Relaxed structures from a DFT study of an ordered monolayer of the phosphonic acid C6H6F9O3P (R-PO(OH)2 → RPO3H* + ½ H2, R = 1H,1H,2H,2H-perfluorohexyl) on bare Rh(111)

They can include metastable forms, forms that only their symmetry keeps from distorting, and reference structures, such as a clean host or a free molecule. Many lattices were held, and may come from another functional. Learned potentials proposed many of the starting structures, and made any amorphous part.

A slab (12 C, 18 F, 10 H, 6 O, 2 P and 40 Rh atoms), relaxed in rev-vdW-DF2 with the first 20 atoms held:
88
Lattice="0 -9.2788 0 6.6964 -2.3197 0 0 0 36" pbc="T T F"
Rh 4.018 -10.052 1
Rh 0 -7.732 1
Rh 2.679 -7.732 1
Rh 5.357 -7.732 1
Rh 1.339 -5.413 1
Rh 4.018 -5.413 1
Rh 0 -3.093 1
Rh 2.679 -3.093 1
Rh 5.357 -3.093 1
Rh 1.339 -0.773 1
Rh 5.357 -10.825 3.187
Rh 1.339 -8.505 3.187
Rh 4.018 -8.505 3.187
Rh 0 -6.186 3.187
Rh 2.679 -6.186 3.187
Rh 5.357 -6.186 3.187
Rh 1.339 -3.866 3.187
Rh 4.018 -3.866 3.187
Rh 0 -1.546 3.187
Rh 2.679 -1.546 3.187
Rh 4.024 -6.958 5.349
Rh 5.363 -4.634 5.327
Rh 0.002 -9.266 5.355
Rh 2.688 -9.282 5.355
Rh 5.352 -9.275 5.377
Rh 1.336 -6.957 5.359
Rh 0 -4.654 5.394
Rh 2.673 -4.636 5.358
Rh 1.35 -2.326 5.36
Rh 4.005 -2.316 5.381
Rh 2.67 -7.732 7.482
Rh 4.043 -5.398 7.486
Rh 6.687 -5.385 7.503
Rh 5.372 -3.102 7.501
Rh 1.32 -0.767 7.506
Rh 3.993 -10.056 7.553
Rh 0.007 -7.75 7.553
Rh 5.34 -7.685 7.592
Rh 1.346 -5.414 7.561
Rh 2.676 -3.089 7.587
O 4.061 -10.062 9.639
O 1.577 -5.599 9.729
O 2.618 -3.237 9.688
O 5.09 -7.673 9.821
O 6.577 -9.769 9.917
H 0.623 -6.733 9.983
H 4.222 -6.203 10.221
P 5.118 -9.155 10.252
O 4.039 -5.231 10.4
P 2.574 -4.6 10.363
H 6.659 -6.436 11.636
H 2.761 -9.453 11.909
H 0.805 -2.581 11.934
C 4.936 -9.311 12.035
C 2.108 -4.336 12.083
C 0.746 -3.635 12.247
H 5.125 -10.372 12.272
H 3.365 -7.821 12.298
C 3.527 -8.895 12.473
H 5.706 -8.712 12.545
H 2.102 -5.324 12.574
H 2.911 -3.745 12.555
F 4.679 -6.075 13.453
F 5.639 -4.087 13.581
C 0.34 -3.704 13.709
F 0.986 -9.381 13.912
C 3.336 -9.185 13.949
F 1.832 -7.345 14.097
C 5.674 -5.361 14.082
F 0.244 -5.033 14.094
F 3.369 -1.27 14.162
C 1.983 -8.649 14.506
F 1.312 -3.127 14.494
F 4.363 -8.644 14.686
F 2.965 -5.352 15.411
C 5.363 -5.299 15.62
F 3.916 -3.39 15.664
F 6.081 -10.894 15.914
C 3.978 -4.691 16.012
C 1.795 -8.694 16.056
F 5.421 -6.557 16.138
F 6.305 -4.527 16.234
F 0.462 -6.736 16.446
F 1.863 -0.716 16.457
C 0.452 -8.08 16.58
F 2.798 -7.995 16.664
F 3.826 -4.792 17.351
F 0.324 -8.383 17.891

A slab (12 C, 18 F, 10 H, 6 O, 2 P and 40 Rh atoms), relaxed in rev-vdW-DF2 with the first 20 atoms held:
88
Lattice="-9.3749 6.9591 0 -2.6785 -4.6394 0 0 0 36" pbc="T T F"
Rh -2.678 -3.093 1
Rh -6.696 -0.773 1
Rh -4.018 -0.773 1
Rh -1.339 -0.773 1
Rh -10.714 1.546 1
Rh -8.036 1.546 1
Rh -5.357 1.546 1
Rh -2.678 1.546 1
Rh -9.375 3.866 1
Rh -6.696 3.866 1
Rh -5.357 -1.546 3.187
Rh -2.679 -1.546 3.187
Rh -9.375 0.773 3.187
Rh -6.696 0.773 3.187
Rh -4.018 0.773 3.187
Rh -1.339 0.773 3.187
Rh -10.714 3.093 3.187
Rh -8.036 3.093 3.187
Rh -5.357 3.093 3.187
Rh -9.375 5.413 3.187
Rh -10.713 4.634 5.326
Rh -9.372 6.955 5.345
Rh -4.02 -2.315 5.353
Rh -8.028 -0.001 5.398
Rh -5.361 -0.006 5.378
Rh -2.689 0.001 5.355
Rh -9.376 2.309 5.372
Rh -6.704 2.318 5.379
Rh -4.02 2.318 5.373
Rh -8.032 4.637 5.362
Rh -2.66 -3.097 7.486
Rh -1.337 -0.789 7.485
Rh -5.36 1.545 7.504
Rh -2.654 1.529 7.522
Rh -9.399 3.873 7.49
Rh -6.696 3.856 7.545
Rh -6.697 -0.785 7.596
Rh -3.99 -0.774 7.562
Rh -10.759 1.555 7.562
Rh -8.038 1.559 7.583
O -3.997 -0.809 9.746
O -10.888 1.497 9.712
O -6.598 -0.98 9.79
O -2.413 1.542 9.838
O -8.278 1.661 9.756
O -6.718 4.033 9.942
H -3.142 0.891 10.044
H -7.489 3.415 10.082
P -5.261 -1.516 10.26
P -9.563 0.988 10.262
H -2.962 -1.636 11.894
H -7.398 1.204 12.031
C -5.141 -1.525 12.062
C -9.581 1.183 12.058
H -9.862 2.238 12.22
H -5.289 -0.479 12.378
H -3.715 -3.138 12.48
H -5.964 -2.119 12.493
C -3.766 -2.039 12.53
H -7.705 5.205 12.494
C -8.217 0.875 12.692
H -8.1 -0.206 12.861
F -1.151 -1.51 13.723
F -8.145 2.97 13.824
F -5.719 1.804 13.92
C -3.507 -1.599 13.956
F -3.54 -0.211 14.026
C -8.072 1.594 14.018
F -2.057 -3.418 14.419
C -2.131 -2.052 14.526
C -6.718 1.297 14.728
F -4.494 -2.073 14.787
F -6.57 -0.063 14.786
F -9.097 1.253 14.864
F -8.821 5.342 15.842
C -1.84 -1.65 16.009
F -1.876 -0.288 16.112
F -4.123 2.024 16.114
F -6.644 3.226 16.123
C -6.524 1.865 16.169
F -9.753 3.497 16.597
C -9.837 4.845 16.579
F -2.803 -2.188 16.813
C -5.151 1.538 16.843
F -4.993 0.205 16.994
F -7.493 1.355 16.981
F -9.719 5.303 17.844
F -5.129 2.12 18.063

A slab (12 C, 18 F, 10 H, 6 O, 2 P and 40 Rh atoms), relaxed in rev-vdW-DF2 with the first 20 atoms held:
88
Lattice="0 -9.2788 0 6.6964 -2.3197 0 0 0 36" pbc="T T F"
Rh 4.018 -10.052 1
Rh 0 -7.732 1
Rh 2.679 -7.732 1
Rh 5.357 -7.732 1
Rh 1.339 -5.413 1
Rh 4.018 -5.413 1
Rh 0 -3.093 1
Rh 2.679 -3.093 1
Rh 5.357 -3.093 1
Rh 1.339 -0.773 1
Rh 5.357 -10.825 3.187
Rh 1.339 -8.505 3.187
Rh 4.018 -8.505 3.187
Rh 0 -6.186 3.187
Rh 2.679 -6.186 3.187
Rh 5.357 -6.186 3.187
Rh 1.339 -3.866 3.187
Rh 4.018 -3.866 3.187
Rh 0 -1.546 3.187
Rh 2.679 -1.546 3.187
Rh 5.358 -4.633 5.348
Rh 1.346 -2.308 5.335
Rh 6.695 -11.589 5.374
Rh 2.678 -9.265 5.366
Rh 5.363 -9.28 5.35
Rh 1.328 -6.961 5.417
Rh 4.015 -6.961 5.354
Rh 0.012 -4.643 5.354
Rh 2.68 -4.647 5.363
Rh 4.027 -2.322 5.354
Rh 4.002 -10.045 7.496
Rh 5.363 -7.727 7.491
Rh 4.041 -5.414 7.505
Rh 0.017 -3.087 7.48
Rh 2.666 -3.067 7.493
Rh 5.338 -3.101 7.55
Rh 1.349 -0.788 7.535
Rh 6.664 -10.032 7.603
Rh 2.691 -7.739 7.582
Rh 1.327 -5.375 7.593
O 4.158 -5.524 9.733
O 1.566 -5.249 9.746
O 5.376 -3.254 9.713
O 6.279 -10.088 9.754
O 2.75 -7.585 9.8
H 4.501 -4.588 9.951
H 1.811 -8.971 10.089
O 1.154 -0.461 10.123
P 2.718 -6.11 10.232
P 6.35 -2.224 10.321
H 4.939 -6.728 11.982
C 2.871 -6.003 12.028
C 5.956 -2.217 12.099
H 5.26 -10.652 12.237
H 3.061 -4.944 12.274
H 5.381 -3.135 12.299
H 3.735 -7.972 12.375
C 4 -6.916 12.53
H 1.9 -6.259 12.482
F 2.507 -10.082 12.619
F 0.724 -2.125 12.702
H 1.05 -8.189 12.908
C 0.393 -9.046 13.123
C 1.294 -1.002 13.261
F 6.494 -7.509 14.021
C 4.267 -6.682 14.001
H 6.631 -11.164 14.103
F 4.772 -5.409 14.196
F 4.848 -8.967 14.293
F 3.775 -2.299 14.404
F 2.034 -3.665 14.543
C 5.273 -7.701 14.619
F 3.094 -6.765 14.728
C 1.604 -1.331 14.756
C 2.58 -2.518 15.039
F 2.126 -9.479 15.33
F 0.41 -1.615 15.369
C 5.45 -7.645 16.171
F 6.464 -9.826 16.319
F 1.111 -5.767 16.367
F 5.714 -6.361 16.55
C 2.922 -2.767 16.547
F 3.684 -3.881 16.633
C 6.596 -8.543 16.744
F 4.29 -8.054 16.76
F 3.62 -1.728 17.056
F 1.803 -2.947 17.281
F 6.528 -8.528 18.091

A slab (12 C, 18 F, 10 H, 6 O, 2 P and 40 Rh atoms), relaxed in rev-vdW-DF2 with the first 20 atoms held:
88
Lattice="-9.3749 6.9591 0 -2.6785 -4.6394 0 0 0 36" pbc="T T F"
Rh -2.678 -3.093 1
Rh -6.696 -0.773 1
Rh -4.018 -0.773 1
Rh -1.339 -0.773 1
Rh -10.714 1.546 1
Rh -8.036 1.546 1
Rh -5.357 1.546 1
Rh -2.678 1.546 1
Rh -9.375 3.866 1
Rh -6.696 3.866 1
Rh -5.357 -1.546 3.187
Rh -2.679 -1.546 3.187
Rh -9.375 0.773 3.187
Rh -6.696 0.773 3.187
Rh -4.018 0.773 3.187
Rh -1.339 0.773 3.187
Rh -10.714 3.093 3.187
Rh -8.036 3.093 3.187
Rh -5.357 3.093 3.187
Rh -9.375 5.413 3.187
Rh -6.698 2.321 5.343
Rh -4.01 -2.314 5.36
Rh -8.036 0.005 5.365
Rh -5.354 -0.006 5.374
Rh -2.682 -0.008 5.365
Rh -9.377 2.317 5.379
Rh -4.018 2.33 5.354
Rh -10.704 4.628 5.37
Rh -8.046 4.638 5.38
Rh -9.364 6.948 5.375
Rh -2.695 -3.095 7.51
Rh -1.35 -0.769 7.514
Rh -7.994 1.549 7.519
Rh -2.677 1.532 7.492
Rh -5.338 1.557 7.493
Rh -6.676 3.855 7.489
Rh -6.704 -0.79 7.592
Rh -4.012 -0.785 7.598
Rh -10.737 1.534 7.585
Rh -9.384 3.876 7.583
O -4.16 -0.724 9.711
O -10.495 1.386 9.688
O -9.349 3.72 9.691
O -6.752 -0.608 9.819
O -7.912 1.662 9.76
H -7.577 0.714 9.98
H -3.11 1.381 9.993
P -9.366 2.28 10.189
P -5.437 -1.107 10.469
O -2.869 1.962 10.761
H -3.075 -0.562 12.028
H -5.321 0.661 12.033
C -9.345 2.246 11.988
H -7.285 2.999 12.019
C -5.25 -0.437 12.13
H -9.215 1.189 12.274
H -10.336 2.563 12.35
C -8.224 3.112 12.586
H -8.506 4.175 12.569
C -3.888 -0.836 12.718
H -6.082 -0.785 12.763
H -3.846 -1.923 12.888
F -1.289 0.023 13.805
F -3.694 1.234 13.887
C -3.642 -0.142 14.041
F -7.55 1.352 14.016
C -7.966 2.675 14.016
F -5.728 3.415 14.006
F -2.112 -1.854 14.66
C -2.248 -0.489 14.652
F -9.128 2.752 14.748
C -6.878 3.494 14.757
F -7.301 4.796 14.781
F -4.617 -0.481 14.95
F -11.626 2.508 15.882
C -1.968 0.035 16.095
F -2.097 1.395 16.101
F -6.097 1.758 16.189
C -6.551 3.044 16.217
F -6.961 -0.841 16.333
C -0.553 -0.305 16.67
F -9.766 5.317 16.784
F -2.881 -0.505 16.953
F -7.692 3.116 16.961
C -5.47 3.873 16.969
F -8.528 0.525 17.077
F -0.442 0.253 17.895
F -5.326 3.363 18.213

A slab (6 C, 9 F, 5 H, 3 O, 1 P and 24 Rh atoms), relaxed in rev-vdW-DF2 with the first 12 atoms held:
48
Lattice="-6.6964 2.3197 0 -2.6785 -4.6394 0 0 0 36" pbc="T T F"
Rh -5.357 -3.093 1
Rh -2.679 -3.093 1
Rh -6.696 -0.773 1
Rh -4.018 -0.773 1
Rh -1.339 -0.773 1
Rh -5.357 1.546 1
Rh -4.018 -3.866 3.187
Rh -8.036 -1.547 3.187
Rh -5.357 -1.547 3.187
Rh -2.679 -1.547 3.187
Rh -6.696 0.773 3.187
Rh -4.018 0.773 3.187
Rh -8.031 -0.002 5.348
Rh -6.692 -2.323 5.379
Rh -4.021 -2.318 5.352
Rh -5.361 0.003 5.375
Rh -2.677 0.013 5.359
Rh -6.681 2.313 5.366
Rh -2.687 -3.086 7.498
Rh -6.721 -0.762 7.532
Rh -3.995 -0.786 7.493
Rh -1.349 -0.779 7.5
Rh -5.323 -3.106 7.573
Rh -5.377 1.535 7.579
O -5.3 -2.965 9.727
O -5.232 1.507 9.795
O -6.81 -0.859 9.85
H -6.087 -0.2 10.055
P -6.624 -2.438 10.258
C -6.549 -2.509 12.065
F -1.731 -2.433 12.182
H -6.048 1.909 12.202
H -3.444 1.135 12.275
H -5.798 -1.784 12.416
C -7.885 -2.369 12.815
C -8.201 -0.952 13.253
F -3.801 -3.792 13.468
F -3.68 -1.093 13.599
H -5.176 1.656 13.728
F -7.139 -0.409 13.96
C -2.766 -3.225 14.171
C -3.244 -1.828 14.673
F -2.517 -3.997 15.277
F -5.46 -2.592 15.255
F -2.21 -1.169 15.265
C -4.415 -1.861 15.714
F -4.835 -0.591 15.922
F -4.006 -2.378 16.888

A slab (6 C, 9 F, 5 H, 3 O, 1 P and 24 Rh atoms), relaxed in rev-vdW-DF2 with the first 12 atoms held:
48
Lattice="-6.6964 2.3197 0 -2.6785 -4.6394 0 0 0 36" pbc="T T F"
Rh -5.357 -3.093 1
Rh -2.679 -3.093 1
Rh -6.696 -0.773 1
Rh -4.018 -0.773 1
Rh -1.339 -0.773 1
Rh -5.357 1.546 1
Rh -4.018 -3.866 3.187
Rh -8.036 -1.547 3.187
Rh -5.357 -1.547 3.187
Rh -2.679 -1.547 3.187
Rh -6.696 0.773 3.187
Rh -4.018 0.773 3.187
Rh -6.694 -2.323 5.341
Rh -4.015 -2.322 5.363
Rh -1.335 -2.308 5.364
Rh -5.344 -0.008 5.367
Rh -2.677 -0.008 5.381
Rh -0.005 0 5.362
Rh -5.38 -3.092 7.502
Rh -2.657 -3.113 7.504
Rh -6.696 -0.79 7.505
Rh -5.353 1.545 7.506
Rh -4.043 -0.792 7.575
Rh -1.323 -0.767 7.593
O -4.036 -0.987 9.678
O -1.448 -0.585 9.747
H -3.136 -3.506 10.271
O -2.379 -2.866 10.329
P -2.686 -1.283 10.34
H -5.648 -3.271 11.455
H -4.521 0.586 11.803
C -2.817 -0.748 12.058
C -3.47 0.644 12.122
H -1.801 -0.743 12.486
H -3.414 -1.481 12.623
F -6.2 -1.153 12.956
F -8.116 -2.24 13.215
C -6.085 -3.447 13.533
C -6.849 -2.098 13.719
F -4.764 -3.226 13.893
F -3.914 0.28 14.43
F -7.178 0.763 14.59
F -2.331 -2.666 15.002
C -6.966 -1.567 15.186
C -7.729 -0.212 15.352
F -5.713 -1.403 15.697
F -7.638 -2.481 15.946
F -7.666 0.165 16.646

A slab (6 C, 9 F, 5 H, 3 O, 1 P and 24 Rh atoms), relaxed in rev-vdW-DF2 with the first 12 atoms held:
48
Lattice="-6.6964 2.3197 0 -2.6785 -4.6394 0 0 0 36" pbc="T T F"
Rh -5.357 -3.093 1
Rh -2.679 -3.093 1
Rh -6.696 -0.773 1
Rh -4.018 -0.773 1
Rh -1.339 -0.773 1
Rh -5.357 1.546 1
Rh -4.018 -3.866 3.187
Rh -8.036 -1.547 3.187
Rh -5.357 -1.547 3.187
Rh -2.679 -1.547 3.187
Rh -6.696 0.773 3.187
Rh -4.018 0.773 3.187
Rh -8.032 -0.001 5.333
Rh -6.695 -2.323 5.372
Rh -4.025 -2.314 5.373
Rh -5.352 0.002 5.379
Rh -2.683 -0.005 5.366
Rh -6.689 2.315 5.359
Rh -5.336 -3.106 7.532
Rh -2.669 -3.095 7.497
Rh -6.716 -0.763 7.497
Rh -1.331 -0.79 7.499
Rh -4.013 -0.795 7.584
Rh -5.378 1.567 7.574
O -5.278 1.648 9.717
O -4.112 -0.683 9.803
O -5.369 -3.231 9.872
H -5.169 -2.266 10.047
P -4.155 0.777 10.264
F -2.336 -1.451 12.109
C -4.249 0.896 12.072
H -4.766 -3.468 12.347
H -7.337 -2.738 12.259
H -5.023 0.188 12.407
C -2.95 0.739 12.877
C -2.605 -0.695 13.228
F -7.177 -0.579 13.546
F -0.315 -0.185 13.496
H -5.731 -3.357 13.83
F -3.668 -1.309 13.876
C -1.361 -0.769 14.168
C -7.591 0.14 14.639
F -1.93 -2.837 15.232
F -5.352 0.844 15.21
F -1.626 -0.028 15.293
C -6.41 0.132 15.669
F -6.019 -1.151 15.854
F -6.795 0.642 16.854

A slab (6 C, 9 F, 5 H, 3 O, 1 P and 28 Rh atoms), relaxed in rev-vdW-DF2 with the first 14 atoms held:
52
Lattice="-1.3393 6.9591 0 -5.3571 -4.6394 0 0 0 36" pbc="T T F"
Rh -5.357 -3.093 1
Rh -4.018 -0.773 1
Rh -1.339 -0.773 1
Rh -5.357 1.546 1
Rh -2.679 1.546 1
Rh -4.018 3.866 1
Rh -1.339 3.866 1
Rh -5.357 -1.546 3.187
Rh -2.679 -1.546 3.187
Rh -4.018 0.773 3.187
Rh -1.339 0.773 3.187
Rh -5.357 3.093 3.187
Rh -2.679 3.093 3.187
Rh -1.339 5.413 3.187
Rh -5.357 -4.63 5.359
Rh -4.025 -2.328 5.357
Rh -5.371 -0.006 5.365
Rh -2.683 0.001 5.353
Rh -4.014 2.313 5.352
Rh -1.338 2.319 5.378
Rh -2.672 4.634 5.357
Rh -4.005 -0.773 7.504
Rh -1.346 -0.78 7.505
Rh -5.355 1.544 7.506
Rh -2.706 1.539 7.543
Rh -4.021 3.876 7.504
Rh -5.33 -3.113 7.581
Rh -1.342 3.892 7.587
O -5.38 -3.12 9.731
O -1.361 3.79 9.737
O -2.609 1.614 9.907
H -2.585 0.645 10.084
P -1.181 2.369 10.243
F -2.036 -0.527 11.654
C -1.075 2.439 12.049
H -5.212 -3.998 12.307
H -5.642 -1.459 12.255
H -2.016 2.867 12.421
C -0.716 1.139 12.782
C -1.845 0.131 12.867
F -4.043 4.157 12.89
F -3.045 0.741 13.175
F -1.71 5.41 13.664
H -0.432 1.387 13.816
C -1.582 -0.968 13.943
C -2.647 -2.103 14.063
F -3.876 -1.544 14.298
F -4.698 2.856 15.116
F -2.531 3.224 15.081
F -1.493 -0.351 15.165
C -3.743 3.814 15.206
F -3.826 4.391 16.421

A slab (6 C, 9 F, 5 H, 3 O, 1 P and 28 Rh atoms), relaxed in rev-vdW-DF2 with the first 14 atoms held:
52
Lattice="-1.3393 6.9591 0 -5.3571 -4.6394 0 0 0 36" pbc="T T F"
Rh -5.357 -3.093 1
Rh -4.018 -0.773 1
Rh -1.339 -0.773 1
Rh -5.357 1.546 1
Rh -2.679 1.546 1
Rh -4.018 3.866 1
Rh -1.339 3.866 1
Rh -5.357 -1.546 3.187
Rh -2.679 -1.546 3.187
Rh -4.018 0.773 3.187
Rh -1.339 0.773 3.187
Rh -5.357 3.093 3.187
Rh -2.679 3.093 3.187
Rh -1.339 5.413 3.187
Rh -2.681 0.002 5.341
Rh -1.34 6.957 5.342
Rh -4.002 -2.33 5.372
Rh -5.365 -0.008 5.365
Rh -4.018 2.32 5.358
Rh -1.335 2.331 5.37
Rh -2.679 4.632 5.376
Rh -5.359 -3.11 7.517
Rh -4.013 -0.771 7.513
Rh -1.342 -0.756 7.508
Rh -5.358 1.536 7.51
Rh -2.675 1.518 7.511
Rh -4.035 3.849 7.589
Rh -1.326 3.864 7.595
O -3.936 3.521 9.66
O -1.372 3.975 9.696
H -1.979 -0.577 10.034
P -2.724 4.098 10.41
C -1.774 -1.182 10.941
F -3.872 0.868 11.192
H -3.859 -1.688 11.355
H -0.891 -0.758 11.443
O -2.609 3.427 11.848
C -2.999 -1.226 11.868
H -2.275 2.508 11.887
C -3.41 0.162 12.279
F -5.508 2.26 12.726
H -2.78 -1.815 12.77
F -2.295 0.868 12.766
F -5.541 -0.566 12.99
C -4.483 0.197 13.407
C -5.031 1.599 13.827
F -1.948 5.638 14.342
F -4.014 2.328 14.372
F -3.937 -0.393 14.518
C -6.201 1.579 14.867
F -5.164 -4.1 15.189
F -5.85 0.918 15.989

A slab (6 C, 9 F, 5 H, 3 O, 1 P and 28 Rh atoms), relaxed in rev-vdW-DF2 with the first 14 atoms held:
52
Lattice="-1.3393 6.9591 0 -5.3571 -4.6394 0 0 0 36" pbc="T T F"
Rh -5.357 -3.093 1
Rh -4.018 -0.773 1
Rh -1.339 -0.773 1
Rh -5.357 1.546 1
Rh -2.679 1.546 1
Rh -4.018 3.866 1
Rh -1.339 3.866 1
Rh -5.357 -1.546 3.187
Rh -2.679 -1.546 3.187
Rh -4.018 0.773 3.187
Rh -1.339 0.773 3.187
Rh -5.357 3.093 3.187
Rh -2.679 3.093 3.187
Rh -1.339 5.413 3.187
Rh -1.337 2.321 5.347
Rh -4.027 -2.321 5.354
Rh -5.355 0.014 5.365
Rh -2.667 -0.007 5.362
Rh -6.695 2.317 5.382
Rh -4.025 2.314 5.357
Rh -2.68 4.649 5.358
Rh -5.367 -3.068 7.542
Rh -4.018 -0.779 7.508
Rh -2.682 1.556 7.502
Rh -4.008 3.864 7.502
Rh -1.342 3.856 7.504
Rh -1.364 -0.791 7.588
Rh -5.325 1.534 7.594
O -1.279 -0.76 9.741
O -5.342 1.621 9.755
O -5.446 -3.191 9.888
H -4.632 -2.678 10.102
P -1.32 6.802 10.251
F -3.634 -2.192 11.747
C -1.351 6.703 12.062
H -1.346 5.622 12.284
H -0.985 0.135 12.391
H -4.577 2.42 12.435
C -5.556 2.716 12.844
C -4.257 -2.722 12.874
F -5.552 -2.242 12.88
F -3.376 0.075 13.084
H -5.601 2.36 13.885
F -3.549 4.537 14.04
C -3.541 -2.096 14.11
C -3.675 -0.545 14.266
F -4.967 -0.243 14.598
F -1.453 -0.005 15.037
F -4.061 -2.663 15.244
C -2.764 0.101 15.362
F -3.071 1.417 15.451
F -2.965 -0.477 16.563
